Simulation summary

r²SCAN gives Ba$_{2}$RhAu [P2$_{1}$/m] a bare Drude plasma energy of 1.61 eV, a lowest bare plasma energy over all polarisations of 1.23 eV, a position of the lowest plasmon resonance of 7.95 eV, an opaque-surface solar absorptance α$_{sol}$ of 49 %, a T$_{vis}$ of a 10 nm film of 27 % and a hyperbolic spectral bandwidth Δ(ħω) of 0.00 eV.